Relaxed structures from a DFT study of the reaction RhCl(CO)2* → RhCl(CO)* + CO* on Si-terminated MnP-type RhSi(011) (axes b < a < c) precovered with 7.6 I per nm²

They can include metastable forms and reference structures, such as a clean host or a free molecule. Learned potentials proposed many of the starting structures, and made any amorphous part.

A slab (I12Rh48Si48), relaxed in rev-vdW-DF2 with the first 48 atoms held:
108
Lattice="13.2151 0 0 -5.5688 11.9845 0 0 0 25" pbc="T T F"
Si 12.645 1.027 6
Si 5.431 1.414 6
Si 7.949 4.023 6
Si 0.735 4.41 6
Si 3.253 7.019 6
Si 9.255 7.406 6
Si -1.443 10.016 6
Si 4.559 10.403 6
Rh 10.353 0.718 6.726
Rh 1.421 2.201 6.726
Rh 5.657 3.714 6.726
Rh 9.94 5.197 6.726
Rh 0.961 6.71 6.726
Rh 5.244 8.194 6.726
Rh -3.735 9.707 6.726
Rh 0.548 11.19 6.726
Rh 3.475 0.243 6.992
Rh 7.711 1.756 6.992
Rh -1.221 3.239 6.992
Rh 3.015 4.752 6.992
Rh 7.298 6.235 6.992
Rh -1.681 7.748 6.992
Rh 2.602 9.231 6.992
Rh 6.838 10.744 6.992
Si 3.701 2.543 7.718
Si 9.702 2.93 7.718
Si -0.995 5.539 7.718
Si 5.006 5.926 7.718
Si 7.524 8.535 7.718
Si 0.31 8.922 7.718
Si 2.828 11.531 7.718
Si -4.386 11.918 7.718
Si 0.161 2.173 8.795
Si 6.162 2.559 8.795
Si 8.68 5.169 8.795
Si 1.466 5.556 8.795
Si 3.984 8.165 8.795
Si -3.23 8.552 8.795
Si -0.712 11.161 8.795
Si 5.289 11.548 8.795
Rh 6.848 0.35 9.521
Rh 11.084 1.863 9.521
Rh 2.152 3.346 9.521
Rh 6.388 4.859 9.521
Rh -2.544 6.343 9.521
Rh 1.692 7.856 9.521
Rh 5.975 9.339 9.521
Rh -3.004 10.852 9.521
Rh 8.449 2.935 9.742
Rh 3.757 5.94 9.743
Rh 4.221 1.386 9.774
Rh -0.469 4.402 9.819
Rh 8.04 7.405 9.77
Rh -0.936 8.944 9.785
Rh 3.37 10.397 9.814
Rh 7.575 11.922 9.825
Si 9.102 0.743 10.486
Si 1.951 1.086 10.511
Si 4.383 3.716 10.46
Si 10.456 4.044 10.496
Si -0.276 6.727 10.473
Si 5.744 7.085 10.492
Si 1.088 10.081 10.509
Si 8.222 9.705 10.554
Si 9.406 6.42 11.547
Si 11.633 0.79 11.632
Si 6.931 3.7 11.555
Si 2.241 6.748 11.615
Si 4.778 9.369 11.63
Si -2.472 9.809 11.619
Si 5.666 0.402 11.653
Si 0.941 3.41 11.654
Rh 7.697 1.53 12.237
Rh 2.973 4.55 12.221
Rh 7.13 6.084 12.223
Rh -1.782 7.583 12.229
Rh 3.33 0.115 12.333
Rh 4.982 2.586 12.416
Rh -1.4 3.074 12.42
Rh 2.451 9.064 12.354
Rh 6.758 10.537 12.406
Rh 0.689 1.123 12.508
Rh 9.16 4.126 12.476
Rh 0.225 5.567 12.462
Rh -0.184 10.1 12.504
Rh 4.115 11.562 12.47
Rh 4.531 7.102 12.554
Rh 8.818 8.606 12.571
Si 5.172 4.87 13.089
Si -2.077 5.314 13.081
Si 0.453 7.888 13.16
Si 2.737 2.358 13.279
Si 1.866 11.329 13.342
Si 9.775 1.951 13.359
Si 6.582 8.208 13.385
Si -4.261 10.94 13.417
I 7.455 4.725 14.644
I -0.235 2.35 14.746
I -3.012 7.502 14.7
I 3.338 8.081 14.735
I -1.308 11.107 14.684
I 5.457 11.115 14.727
I 0.392 6.145 15.255
I 3.404 2.733 15.724
I 9.638 2.32 15.95
I 1.853 11.273 15.94
I 6.636 7.94 16.001
I -4.405 11.053 16.035
